Simulation summary

| Crystal | Space group | Functional | Result |
|---|---|---|---|
| Cs$_{2}$Ag$_{2}$TiTe$_{4}$ (cesium silver titanium telluride) | C222 | r2SCAN+rVV10 | absolute value of the nuclear quadrupole coupling constant of titanium 6.48 MHz; highest Ti NQR frequency 1.39 MHz; main component V$_{zz}$ of the EFG tensor at Te 12.7 ×10²¹ V/m²; (V$_{xx}$ − V$_{yy}$)/V$_{zz}$ at the Te site 0.75 |
| BaSr$_{7}$Co$_{2}$Fe$_{6}$O$_{24}$ | Amm2 | r2SCAN+U | absolute value of the nuclear quadrupole coupling constant of cobalt 173 MHz; highest Co NQR frequency 37.0 MHz |
| Rb$_{2}$CoPu$_{3}$O$_{12}$ (rubidium cobalt plutonium oxide) | P-1 | r2SCAN+U | absolute value of the nuclear quadrupole coupling constant of cobalt 45.3 MHz; highest Co NQR frequency 9.37 MHz |
| C$_{7}$H$_{3}$KN$_{2}$O$_{6}$ | C2/c | r2SCAN+rVV10 | absolute value of the nuclear quadrupole coupling constant of nitrogen 1.18 MHz; highest N NQR frequency 0.902 MHz |
| CrBAsO | Pmc2$_{1}$ | DFT-r2SCAN | absolute value of the nuclear quadrupole coupling constant of boron 0.656 MHz; highest B NQR frequency 0.346 MHz; main component V$_{zz}$ of the EFG tensor at As 17.7 ×10²¹ V/m²; (V$_{xx}$ − V$_{yy}$)/V$_{zz}$ at the As site 0.42; absolute value of the nuclear quadrupole coupling constant of arsenic 133 MHz; highest As NQR frequency 68.4 MHz |
| MgGaIO6 | P-31c | DFT-r2SCAN | absolute value of the nuclear quadrupole coupling constant of gallium 10.9 MHz; highest Ga NQR frequency 5.44 MHz; main component V$_{zz}$ of the EFG tensor at I 1.80 ×10²¹ V/m²; (V$_{xx}$ − V$_{yy}$)/V$_{zz}$ at the I site 0.00; absolute value of the nuclear quadrupole coupling constant of iodine 29.9 MHz; highest I NQR frequency 8.96 MHz |
| intermetallic Pd$_{2}$Pt$_{6}$Cu | P-6m2 | DFT-r2SCAN | absolute value of the nuclear quadrupole coupling constant of copper 7.26 MHz; highest Cu NQR frequency 3.63 MHz |
| Cr2MnFeN | P4/mmm | DFT-r2SCAN | absolute value of the nuclear quadrupole coupling constant of nitrogen 0.829 MHz; highest N NQR frequency 0.622 MHz |
| intermetallic LaPdAl$_{3}$ | I-4m2 | DFT-r2SCAN | absolute value of the nuclear quadrupole coupling constant of palladium 52.7 MHz; highest Pd NQR frequency 15.8 MHz |
| CsCuNpTe$_{3}$ (cesium copper neptunium telluride) | Cmcm | r2SCAN+rVV10 | absolute value of the nuclear quadrupole coupling constant of copper 1.99 MHz; highest Cu NQR frequency 0.996 MHz |
| Sr$_{2}$TiPt$_{4}$Ge$_{3}$ (strontium titanium platinum germanide) | P-4m2 | DFT-r2SCAN | absolute value of the nuclear quadrupole coupling constant of titanium 5.46 MHz; highest Ti NQR frequency 1.17 MHz |
| intermetallic SrAg$_{4}$In$_{2}$Al | R-3m | DFT-r2SCAN | absolute value of the nuclear quadrupole coupling constant of indium 114 MHz; highest In NQR frequency 18.9 MHz; main component V$_{zz}$ of the EFG tensor at Al 0.04 ×10²¹ V/m² |